First-principles data

With r2SCAN ΔSCF on r2SCAN+rVV10 geometries, we obtain for an F atom (bonded to Mo; F-Mo 1.81 Å; one of 2 alike) of intact adsorbed MoF6 on bare monoclinic HfO2(001) (coverage 0.95 per nm²) (remark: its lab check passed, but had no case like this; the surface is metastable, as it has a lower form; partly dissociated, with a bond stretched by over 18%; at best metastable, as a reacted form is lower; a bond of the surface opens; less sure, as electrons probably drifted into a level that the hole pulls down) a BE(F 1s) relative to E_vac of the surface prior to adsorption (single-line experimental calibration) of 691.28 eV. With PBEsol ΔSCF on r2SCAN+rVV10 geometries, we obtain for a surface F atom (bonded to Al; 0.1 Å below the adsorbate-free surface's top heavy atom; one of 4 alike) beside intact adsorbed acetic acid on AlN(0001), with three F for every four top Al atoms (coverage 1.00 per nm²) (remark: its lab check passed, but had no case like this; the slab has an unscreened polarization field; the slab's own field lowers the top's lines by roughly 0.55 eV against the substrate's; a bond of the surface opens) a BE(F 1s) relative to E_vac of the surface prior to adsorption (single-line experimental calibration) of 690.41 eV.